Calculated properties

Formula & Space group & Case & Theory & Remark & Result \\
\hline
4H-SiC & No. 186 & carbon–fluorine defect pair (C_Si–F_i), at a hexagonal (h) Si lattice site, total spin moment 0 μB in the +1 charge state and 1 μB in the 0 charge state & DD-r2SCAN & one charge is never the lowest (negative U) & offset ΔQ of the potential energy curve minima for charge states +1 and 0 1.16 amu^½ Å; max. atomic displacement, +1/0 0.18 Å \\
antiferrodistortive TiSrO3 & - & substitutional technetium impurity at the titanium site (TcTi), charge +1, spin 1, about C1 symmetry, nucleus: O with 1 Tc at 1.89 Å, 1 Ti at 2.09 Å and 2 Sr at 2.70 to 2.72 Å, 1.89 Å from the atom with the most spin, mean of 2 alike & hybrid DFT (HSE06) & some of the distortion may be the host's own & local p-channel spin population (PAW-sphere projection) 0.043 electrons \\
glassy ZrSiO4 & - & one triplet O2 molecule, at one cell's bottleneck, in a ring of 2 Zr, 4 Si and 6 O atoms, centred 1.7 Å from the nearest atom of the undisturbed glass, closest contact O to O 2.41 Å, at the transition state & r2SCAN+rVV10 & a learned potential made the glass; the search can miss sites where the gas takes an electron or reacts & highest harmonic frequency of the guest (host atoms fixed) 1570 cm-1; 2nd highest harmonic frequency from the guest-only partial Hessian 340 cm-1; 3rd highest guest harmonic frequency in the frozen-host approximation 310 cm-1; harmonic vibrational frequency of the guest's 4th highest mode with the glass atoms frozen 170 cm-1; harmonic vibrational frequency of the guest's 5th highest mode with the glass atoms frozen 160 cm-1 \\
gaseous CF3O & - & name: trifluoromethoxy radical & G0W0@ωB97X-D3(BJ)//ωB97X-D3(BJ) & not checked against measurements & binding energy of occupied level 13 counted down from the HOMO, degenerate levels counted once 33.0 eV; binding energy of occupied level 14 counted down from the HOMO, degenerate levels counted once 34.8 eV; binding energy of occupied level 15 counted down from the HOMO, degenerate levels counted once 39.2 eV \\